Computed values

BeCN2 (P-3c1, trigonal) | r2SCAN | mass density 1.74 g/cc | cohesive energy (E_coh) 5.82 eV/atom
LuHf2Pt3Sn2Bi (I-4m2, tetragonal) | r2SCAN | B_0 132 GPa
KAgCO3 (Ibca) | DD-r²SCANH with spin-orbit coupling | computed electronic band gap 5.31 eV
Nb2TeSe3I4 (P-1, triclinic) | r²SCAN+rVV10 | computed smallest direct gap 0.74 eV
YScS3 (R3c), (01-12) surface | r2SCAN | surface formation energy 0.62 J m⁻²
Mn2FeRh2Pd2Pb (Pmmn, orthorhombic) | r2SCAN | volume per atom 15.5 Å^3/atom
Ta3Sb5O16 (P1, triclinic) | r2SCAN | hydrogenic donor ionization energy E_D 7.5 meV | donor Bohr radius 18.2 Å | static dielectric constant for point-charge screening 47.3
Cs18Ti4O17 (P-1) | r2SCAN | mass density 4.70 g/cc | formation energy ΔE_cp relative to the most competing phases 13 meV per atom | cohesive energy (E_coh) 4.15 eV/atom
LaLu3Cr6O24 (C2, monoclinic) | r2SCAN | B_0 73 GPa
Ba8Pb4O15 (P4mm), no spin | HSE06 | ΔE_f -1.96 eV/atom
PbBi3Te6 (R-3m), (0001) surface | r²SCAN+rVV10 | surface formation energy 0.17 J m⁻²
NiPt3Si4 (P21/m, monoclinic), H_{i} center | r2SCAN | binding energy of a single interstitial H atom -1.23 eV | ΔV_rel(H_i) 4.1 Å^3 | M_tot(host cell + one H atom) − M_tot(host cell) 0.00 μ_B